According to RPBE//rev-vdW-DF2, the reaction Al(CH3)BrCl* → AlBrCl* + CH3* on Al-terminated Al3Ta(110) (remark: the saddle has no imaginary mode on a rigid slab) has a forward activation barrier from the adsorbed reactant of 0.81 eV and an apparent activation barrier, referenced to the gas-phase reactant of -0.36 eV.
At the r²SCAN with HSE06 band edges level, Ti incorporated on the Sc sublattice in C-type scandium sesquioxide (on the 8a site with 6 O neighbours at a mean 2.12 Å, in the growth that favours it most, with chemical potentials relative to the elements of -1.58 eV for Ti and -3.3 eV for Sc) (remark: not checked against measurements) shows a defect formation energy at the valence band maximum (q = +1) of -3.78 eV, a defect formation energy at the valence band maximum (q = 0) of 0.17 eV, a defect formation energy at the valence band maximum (q = -1) of 5.38 eV and a formation energy (EF = Eg/2) of -0.93 eV.
According to r2SCAN, an isolated 1.41 nm thick (10-10) slab of hexagonal elemental ruthenium (Ru) (space group No. 194) (12 atomic layers, both faces Ru-terminated and cut 0.78 Å above the next layer) (remark: magnetic here, unlike the bulk, perhaps spuriously; functionals differ widely on its moments) has a max. site magnetic moment of 0.51 Bohr magnetons, a minimum local magnetic moment (negative if antiparallel to the largest) of -0.01 Bohr magnetons and a summed site magnetic moments Σm_i per 12-atom cell of 1.48 Bohr magnetons.
At the rev-vdW-DF2 level, Fe interstitial within a freestanding 2H-WS2 monolayer (remark: a further charge may be stable) shows a lowest-energy charge state for a mid-gap Fermi level of 0.00 e.
According to LDA, wurtzite AlN doped with 16.7% La on the cation sites ((0001) film at +3% biaxial strain, one quasi-random Al40La8N48 cell) (remark: the same calculation in r2SCAN+rVV10 missed its lab check) has an ion-clamped dielectric constant perpendicular to c of 5.60 and an ion-clamped dielectric constant parallel to c of 5.68.
According to B2GP-PLYP-D3(BJ)//ωB97X-D3(BJ), the gas-phase EI fragmentation SiF4(NH3) + e⁻ → [SiF3(NH3)]⁺ + F + 2e⁻ (remark: not checked against measurements) has a thermochemical threshold Eth(0 K) of 12.25 eV.
At the scalar-relativistic PBE0 level, an isolated neutral Ca–Pb atom pair (lowest electronic state found, classical scattering by the repulsive part of the potential, by centre-of-mass energy) (remark: not checked against measurements) shows a diffusion cross section at 100 eV of 5.04 Å², a diffusion cross section at 300 eV of 3.03 Å², a diffusion cross section at 1000 eV of 1.61 Å² and a diffusion cross section at 3000 eV of 0.840 Å².
At the LAK ΔSCF on r²SCAN geometries level, an O atom (neighbours Ga at 1.83 Å (which has 4 O), Zn at 1.98 Å (5 O), In at 2.04 Å (5 O)) in a-InGaZnO4 (defect-free, quenched sample 3) (remark: not checked against measurements; a learned potential made the glass) shows an O 1s core-level binding energy shift relative to the O average in the defect-free film of -0.02 eV.
At the transition-state theory on r²SCAN-D4//PBE0-D3(BJ) level, the gas-phase reaction Ta(NtBu)(NMe2)3 + H2 → Ta(NtBu)H(NMe2)2 + HNMe2 (remark: not checked against measurements) shows a log10 of the effective first-order rate constant in s⁻¹ for 100 Pa of coreactant at 200 °C of -6.6, a log10 of the effective first-order rate constant in s⁻¹ for 100 Pa of coreactant at 300 °C of -4.7 and a log10 of the effective first-order rate constant in s⁻¹ for 100 Pa of coreactant at 400 °C of -3.4.
According to r²SCAN+rVV10, vacancy-compensated Lu-doped Pca2₁ ZrO2, Lu on 18.8% of cation sites and vacancies on 4.69% of O sites (stress-free, one quasi-random Zr26Lu6O61 cell) (remark: the polar phase is strongly distorted) has a cell volume per cation of 34.31 Å^3 and a mean polar off-site displacement of the anion sublattice from fluorite of 0.173 Å.
At the collision-limit rate theory on r²SCAN-D4//ωB97X-D3(BJ) level, the gas-phase ligand exchange via proton transfer Al(CH3)2Cl + HN(CH3)2 → Al(N(CH3)2)(CH3)2 + HCl (remark: the same calculation in ωB97M-V missed its lab check on rates; no saddle was found, and the real rate may be far lower; the pair may be trapped as a complex) shows a log10 of an upper limit on the rate constant (cm³ molecule⁻¹ s⁻¹) at 100 °C in the high-pressure limit of -21.6, a log10 of an upper limit on the rate constant (cm³ molecule⁻¹ s⁻¹) at 200 °C in the high-pressure limit of -19.3, a log10 of an upper limit on the rate constant (cm³ molecule⁻¹ s⁻¹) at 300 °C in the high-pressure limit of -17.8 and a log10 of an upper limit on the rate constant (cm³ molecule⁻¹ s⁻¹) at 400 °C in the high-pressure limit of -16.8.
At the RPBE//rev-vdW-DF2 level, the conversion of adsorbed CH3CHCH and adsorbed oxygen into adsorbed CH3CHC and adsorbed OH on Co(0001) (remark: not checked against measurements) shows a surface reaction energy ΔE, each adsorbate in its own cell of -0.02 eV.
According to PBEsol, rutile TiO2 with 1 In for Ti and 1 Ta for Ti in 8 formula units (lowest arrangement found, stress-free, space group P1, the ideal rutile cell's axes a ≤ b) (remark: the same calculation in r2SCAN+rVV10 missed its lab check; functionals give different space groups; the cell is polar, so this may be a frozen ferroelectric's response; undoped rutile TiO2 comes out much too soft) has an a-axis soft-mode frequency of 51 cm-1, an ω_soft (E ∥ b) of 56 cm-1, an ω_soft (E ∥ c) of 86 cm-1, a relative weight of the soft mode in the phonon part of the permittivity (E ∥ a) of 0.23, a soft-mode fraction of the ionic dielectric constant along b of 0.31 and a ratio of the soft-mode dielectric strength to the ionic permittivity along c of 0.44.
At the r2SCAN level, the Au interstitial in sapphire (aluminum(III) oxide) (net spin 0 μB at charge +5 and 1 μB at charge +4) (remark: the same atoms are lower as another defect; one charge is never the lowest (negative U); an unsure charge correction; one charge would lose its carrier to a band; such energies were too low in their lab check) shows a classical (Franck-Condon) emission energy for radiative electron capture at charge +5 of 6.27 eV and a Franck-Condon photoionization energy for hole release from charge +5 of 0.88 eV.
According to HSE06 ΔSCF on r²SCAN+rVV10 geometries, a Si atom (bonded to 3 Cl and Si) of intact adsorbed Si2Cl6 on NH2/NH-terminated a-Si3N4 (4.3 NH2 nm⁻², 4.3 NH nm⁻²) (coverage 0.86 per nm²) (remark: its lab check passed, but had no case like this; one small patch, and a learned potential made the glass; the surface is metastable, as it has a lower form) has a Si 2p3/2 core ionization energy (relative to the vacuum level of the surface with no adsorbate, calibrated using one experimental peak) of 106.77 eV and a Si 2p3/2 chemical shift referenced to the substrate's own Si 2p3/2 line of 1.50 eV.
At the r2SCAN level, Ir incorporated on the Hf sublattice in monoclinic hafnium(IV) oxide (space group No. 14) (net spin 1 μB at charge -2 and 0 μB at charge -3) (remark: one charge is never the lowest (negative U); such energies were too low in their lab check) shows a classical (Franck-Condon) emission energy for radiative electron capture at charge -2 of 0.42 eV and a vertical absorption energy for exciting an electron from the defect at charge -3 to the conduction band of 2.13 eV.
According to scalar-relativistic r²SCAN, an isolated neutral Ni–Ru atom pair (lowest electronic state found, classical scattering by the repulsive part of the potential, Ru striking Ni at rest, by laboratory energy) (remark: not checked against measurements) has a Sn at 272 eV of 473 eV Å², a Sn at 817 eV of 916 eV Å², a Sn at 2722 eV of 1740 eV Å² and a Sn at 8166 eV of 2860 eV Å².
According to r²SCAN+rVV10, the reaction AlCl3 → AlCl2* + Cl* at a full inhibitor layer of aniline (bound by aniline → C6H6N* + ½ H2; 2.0 per nm²), less one molecule per cell, on bare W(110) (1.48 nm² cell) has a d(Al–Cl) of the reacting pair at the TS of 2.64 Å, a d(Al–W) of the reacting pair at the TS of 2.75 Å and a d(Cl–W) of the reacting pair at the TS of 2.54 Å.
According to PBEsol on rescaled r²SCAN geometries, interstitial B (B_{i}) diffusion in hexagonal titanium (Ti) (space group No. 194) (remark: the same calculation in r2SCAN missed its lab check on diffusivities) has an Em in the (001) plane (w/o ZPE) of 1.06 eV and an activation energy for migration in the (001) plane including r2SCAN zero-point energy of 1.03 eV.
At the r2SCAN level, a Ga atom (neighbours O at 1.83, 1.85 and 1.94 Å; nearest metal Ga at 3.06 Å; 1.91 Å from the defect) with the most spin in its sphere at an O vacancy (charge +1; the missing O was bonded to 3 Ga; nearest metals Ga at 1.9 Å, Ga at 2.2 Å, Ga at 2.6 Å, Ga at 2.7 Å and Ga at 2.9 Å) in amorphous Ga2O3 (remark: a learned potential made the glass; this form is never the stable one in HSE06) shows a s contribution to the local spin moment in the PAW sphere of 0.149 electrons, a spin-up minus spin-down p occupancy of the atom's PAW sphere of 0.111 electrons and a l = 2 spin population in the atom's PAW augmentation sphere of 0.002 electrons.
At the r²SCAN+rVV10 with HSE06 band edges level, interstitial Mn in h-BN (space group P63/mmc) (remark: a lower state may be missing; less sure for a partly filled d or f shell; an unsure finite-size correction; the host's gap may be too narrow) shows a (+/2+) charge transition level above the VBM of 1.80 eV and a (+/2+) charge transition level below the CBM of 3.71 eV.
At the PBEsol level, vacancy-compensated Ca-doped Pca2₁ HfO2, Ca on 3.12% of cation sites and vacancies on 1.56% of O sites ((001) film at -3% biaxial strain, one quasi-random Hf31CaO63 cell) (remark: not checked against measurements) shows a mean static k value at fixed strain of 20.3, a through-thickness static dielectric constant at fixed strain of 21.9, an average ion-clamped dielectric constant ε∞ of 5.10, an εa at fixed strain (static, long axis) of 17.9, an ε22(0), electronic plus ionic, at fixed strain of 21.0 and a static dielectric constant along the polar c axis at fixed strain of 21.9.
According to RPBE, near-interface regular Hf–O bond, a-HfO2 on a-InGa3Zn2O8 (3.0 Å into the amorphous HfO2 from interface 1, total charge 0, reaction: Hf-O + H2O → Hf-OH + H-O) (remark: one path at one site in one model; may include a change elsewhere in the stack; the reactants have a lower arrangement; not checked against measurements) has an initial-state energy relative to the isolated neutral site and gas-phase H2O of 1.22 eV.
At the r2SCAN level, rhombohedral lithium metaniobate (LiNbO3) (space group No. 161) (LiNbO3-type structure, in uniaxial strain normal to (0001), lateral lattice held) shows a tensile Cauchy stress σ at a strain of 1.2% of 2.79 GPa, a tensile Cauchy stress σ at a strain of 3% of 6.73 GPa, a tensile Cauchy stress σ at a strain of 6% of 12.5 GPa and a tensile Cauchy stress σ at a strain of 9% of 17.3 GPa.